First-principles data

PtPdTe4 [P2/m] | DFT-PBEsol | average distance from Te to its 3 nearest neighbors 2.696 Å
PdPtTe2Se2 [No. 3], superlattice, 2/2 stacking | PBE+D3(BJ) | average distance from Te to its 3 nearest neighbors 2.674 Å | average distance from Se to its 3 nearest neighbors 2.568 Å